The reaction O-Si(NCO)3* + NH3 → O-Si(NCO)2(NH2)* + HNCO (co-reactant's ligand exchange; following O-H* + Si(NCO)4 → O-Si(NCO)3* + HNCO; the grafted Si is bonded to one O of the surface) on α-cristobalite SiO2(101) with a single-silanol surface concentration of 4.9 × 10¹⁴ cm⁻² (cell area 1.63 nm²) was studied in r2SCAN+rVV10 (remark: the reference surface relaxed to a lower form), where its highest occupied level of the slab (before the step, relative to vacuum) equals -7.99 eV and its lowest unoccupied level of the slab (before the step, relative to vacuum) equals -1.39 eV.